Simulation summary

ZnZrO3 [R3c, no. 161]
functional: rigid-ion Morse (force field)
lowest optical phonon frequency at Γ (imaginary shown as negative): 120.3 1/cm

In3Al3N4P2 [P3m1, no. 156], substitutional germanium impurity at the aluminum site (Ge_Al) (next to 3 N), x_Ge = 16.7%
functional: DFT (LDA)
density of electronic states g(E) within roughly 0.4 eV on either side of the Fermi level: 0.123 states/eV per atom